First-principles data

- SrLaRhO4 [I4mm]: DFT-r2SCAN electrons per atom (filled shells, O 2p) 5.0, band centre from the Fermi level (filled shells, O 2p) -4.11 eV
- Cs2NpF6 [P-3m1]: r2SCAN+U sizes of spin moments (with spin-orbit coupling, Np) 2.45 μB, net spin moment (with spin-orbit coupling) 2.87 μB per formula unit
- Ti3Ni2Ga3 [P-62m]: DFT-r2SCAN formation energy -0.5 eV/atom
- ordered Cs$_{0.5}$Li$_{0.5}$InBr$_{4}$ [R32]: r2SCAN + SOC valence spin splitting 45 meV, valence spin splitting coefficient α 0.24 eV Å, conduction spin splitting 0.00 meV
- intermetallic La$_{3}$ScMg [C2/m]: DFT-r2SCAN elastic constant (C44) 8.2 GPa, elastic constant (C55) 23.7 GPa, elastic constant (C66) 32.8 GPa, elastic constant (C15) -5.3 GPa, elastic constant (C25) 2.6 GPa, elastic constant (C35) 3.9 GPa
- SnBeAsP [Cc]: DFT-r2SCAN distance to the next valence band 0.02 eV
- Ir2Al3 [P-3m1]: DFT-r2SCAN formation energy -0.9 eV/atom
- intermetallic YPdAl$_{6}$ [P4/mmm]: DFT-r2SCAN mean Bader charge (Y) 1.59 e, mean Bader charge (Pd) -3.57 e
- C$_{5}$H$_{9}$BrI$_{5}$N$_{5}$O [P$\bar{1}$]: r2SCAN+rVV10 mean Bader basin volume (C) 7.4 Å³, mean Bader basin volume (H) 3.2 Å³, mean Bader basin volume (O) 18.4 Å³, mean Bader basin volume (N) 15.2 Å³, mean Bader basin volume (I) 46.3 Å³, mean Bader basin volume (Br) 43.3 Å³
- V$_{2}$CuTe$_{2}$O$_{10}$ [P$\bar{1}$]: r2SCAN+U sizes of spin moments (with spin-orbit coupling, Cu) 0.73 μB
- CrMnB$_{2}$ (chromium manganese boride) [Amm2]: DFT-r2SCAN states at the Fermi level per eV per atom of its element (Cr 3d) 0.70, states at the Fermi level per eV per atom of its element (Mn 3d) 0.36, states at the Fermi level per eV per atom of its element (B 2p) 0.049
- intermetallic MgNb$_{3}$Ru$_{4}$ [I4/mmm]: DFT-r2SCAN elastic constant (C11) 363 GPa, elastic constant (C12) 166 GPa, elastic constant (C13) 153 GPa, elastic constant (C33) 379 GPa, elastic constant (C44) 97.0 GPa, elastic constant (C66) 93.4 GPa
- tetragonal InTe [I4/mcm]: r2SCAN+rVV10 states at the Fermi level per eV per atom of its element (In 5s) 0.016, states at the Fermi level per eV per atom of its element (In 5p) 0.014, states at the Fermi level per eV per atom of its element (Te 5s) 0.003, states at the Fermi level per eV per atom of its element (Te 5p) 0.014
- Hf$_{15}$SiO$_{32}$ [P1]: r2SCAN + SOC valence spin splitting 0.00 meV, conduction spin splitting 9 meV, conduction spin splitting coefficient α 0.09 eV Å
- RbNpTiO5 [C2/c]: r2SCAN shifted to the HSE06 gap refractive index at long wavelengths 1.96, electronic permittivity 3.83, refractive index at 589 nm 2.02, birefringence at long wavelengths 0.137, birefringence at 589 nm 0.182, onset of direct absorption at 1 per μm 2.98 eV
- Zr2CuAl2 [C2/m]: DFT-r2SCAN (remark: metallic, and in good metals electrons carry most of the heat) bulk over shear modulus 1.74, longitudinal sound speed 6.20 km/s, transverse sound speed 3.54 km/s, mean sound speed 3.93 km/s, Debye temperature 446 K, minimum lattice thermal conductivity 1.1 W/(m K)